| Compound | Space group | System | experimental value | Theory | Remark | Calculated electronic band gap [eV] |
|---|---|---|---|---|---|---|
| MgMoN2 | P6_3mc | - | - | r²SCAN | - | 0.48 |
| ZnSiN2 | R3m | in the unit cell of ZnGeN2 | - | HSE06 | - | 1.55 |
| ZrV | P4/nmm | - | - | r²SCAN | - | 0.00 |
| chalcopyrite CdSiAs2 | I-42d | - | band gap 1.6 eV | HSE06 | - | 1.42 |
| Tl2ZnF4 | I4/mmm | - | - | HSE06 | - | 4.90 |
| Cu2Al5 | C2/m | - | - | HISS | - | 0.00 |
| NbO | P4/nmm | - | NbO (NaCl type, Pm-3m): band gap 0 eV (a metal, no gap) | LDA (VWN) | - | 0.00 |
| Au2Ge2BiSb | Pm | +1% uniaxial strain parallel to [001] | - | HSEsol | doubtful: it relaxed to a cell whose proportions differ from the given one's by over 8% | 0.00 |
| ordered AlP0.25As0.75 | P3m1 | in the unit cell of Ga4PAs3 | - | HSE06 | - | 2.37 |
| TiAgInSn | Pmmm | - | - | HSE06 | - | 0.00 |
| HfZrTi2Ni4Ge4 | Pm | +1.12% shear strain between [010] and [001] | - | r²SCAN | - | 0.71 |
| ordered CdCuAs0.75P0.25 | I4mm | in the unit cell of Mg4Cu4As3P | - | PBEsol | - | 0.00 |
| Sb2S3 | Pmn2_1 | - | Sb2S3 (Pnma): band gap 1.7 eV (0 K) | HSE06+D3(BJ) | - | 2.10 |
| CrGaNb2O8 | C2/m | - | - | B3PW91 | - | 4.62 |
| HfSnO4 | P2_1/c | - | - | LAK | - | 3.63 |
| PtPbSeTe | Amm2 | - | - | HSE06 | - | 0.00 |